F6IrY (space group R-3, No. 148) was studied in BLYP, where its calculated Eg (direct) equals 1.970 eV.
Au2HgS3SeSi (space group Cm, No. 8) was studied in DFT-HSE06 (remark: doubtful: it relaxed to a cell whose proportions differ from the given one's by over 8%), where its calculated Eg (direct) equals 1.579 eV.
Ga3InSe2Te2 (space group Cm, No. 8) was studied in r2SCAN+D3(BJ), where its calculated Eg (direct) equals 0.580 eV.
C5H6N2O4 (space group P-1, No. 2) was studied in TASK, where its calculated Eg (direct) equals 4.014 eV.